Simulation summary

HSE06//r2SCAN+rVV10 run on initially clean Ge(100)-p(2×2) with buckled dimers after adsorption of 9.4 I atoms per nm², reaction HI(g) → I(surface) + 1/2 H2(g), 1.28 nm² cell (remark: r2SCAN+rVV10 missed its lab check on metals; a rebuilt layer, which a real surface needn't reach) finished: mean reaction energy (from zero up to this coverage) = -0.81 eV
r2SCAN+rVV10 run on hydroxylated monoclinic ZrO2(001), with 7.5 bridging OH per nm², after replacing 5.6 OH per nm² by F, reaction OH(surface) + HF(g) → F(surface) + H2O(g), 1.07 nm² cell (remark: not checked against measurements) finished: mean reaction energy (from zero up to this coverage) = -0.43 eV, mean reaction energy (from 3.7 per nm² up to this coverage) = -0.32 eV
RPBE//r2SCAN+rVV10 run on O-covered InP(110) at a coverage of 4.1 O atoms/nm², starting from the clean surface, reaction 1/2 O2(g) → O(surface), 1.47 nm² cell (remark: r2SCAN+rVV10 missed its lab check on metals; a rebuilt layer, which a real surface needn't reach) finished: mean reaction energy (from zero up to this coverage) = -2.58 eV, mean reaction energy (from 2.0 per nm² up to this coverage) = -2.69 eV
HSE06//r2SCAN+rVV10 run on TiO2-ended tetragonal SrTiO3(001) after HCl adsorption at 5.0 per nm² on the bare surface, reaction HCl(g) → HCl(surface, split or whole), 1.21 nm² cell (remark: not checked against measurements; a rebuilt layer, which a real surface needn't reach) finished: mean reaction energy (from zero up to this coverage) = -1.50 eV, mean reaction energy (from 2.5 per nm² up to this coverage) = -1.40 eV
rev-vdW-DF2//r2SCAN+rVV10 run on initially bare 4H-SiC(11-20), after adsorbing 3.7 O per nm², reaction O(g) → O(surface), 1.07 nm² cell (remark: r2SCAN+rVV10 missed its lab check on metals; a lower structure may exist; a rebuilt layer, which a real surface needn't reach) finished: mean reaction energy (from zero up to this coverage) = -7.11 eV
r2SCAN+rVV10 run on Rh(111) + 1.3 Br/nm² (adsorbed on the bare surface), reaction HBr(g) → Br(surface) + 1/2 H2(g), 0.75 nm² cell (remark: this method missed its lab check; its electronic state is in doubt; r2SCAN+rVV10's magnetism here may be an artefact) finished: mean reaction energy (from zero up to this coverage) = -1.90 eV
r2SCAN+rVV10 run on anatase TiO2(001) with 10.9 HF per nm² adsorbed on the clean surface, reaction HF(g) → HF(surface, split or whole), 1.28 nm² cell (remark: not checked against measurements; a rebuilt layer, which a real surface needn't reach; the starting surface has a lower form) finished: mean reaction energy (from zero up to this coverage) = -1.50 eV, mean reaction energy (from 7.0 per nm² up to this coverage) = -1.09 eV
r2SCAN+rVV10 run on slab of GaN(0001) passivated with OH on ¾ of its uppermost Ga atoms and H2O on the remaining ¼, after one-for-one replacement of OH by Br to a coverage of 8.6 Br/nm², reaction OH(surface) + 1/2 Br2(g) → Br(surface) + 1/2 O2(g) + 1/2 H2(g), 1.05 nm² cell (remark: not checked against measurements; a rebuilt layer, which a real surface needn't reach; the polar slab has an unscreened field; the starting surface has a lower form) finished: mean reaction energy (from zero up to this coverage) = 1.62 eV
r2SCAN+rVV10 run on diamond(100)-(2×1), with one H on each dimer atom, after adsorbing 2.0 O per nm², reaction 1/2 O2(g) → O(surface), 1.01 nm² cell (remark: this method missed its lab check on metals; a rebuilt layer, which a real surface needn't reach) finished: mean reaction energy (from zero up to this coverage) = -1.79 eV, mean reaction energy (from 1.0 per nm² up to this coverage) = -1.82 eV